Computed values

NbMoIr6 (space group P-6m2) | r2SCAN | DOS near EF (about ±0.2 eV) 0.467 states/eV per atom
Fe7Ni2 (space group P-31m) | PBEsol (remark: doubtful: the cell isn't fully relaxed) | DOS near EF (about ±0.2 eV) 1.532 states/eV per atom | spin polarization ratio near the Fermi energy 8.98 % | maximum atom-resolved spin moment 1.926 μ_B
C17H22B10 (space group P-1), at p = 1 GPa | rVV10 | lowest optical-branch frequency at the BZ center (negative for an imaginary mode) 51.52 cm⁻¹
C14H4Te12 (space group P-1) | rVV10 | formation energy from the elements 0.62 eV per atom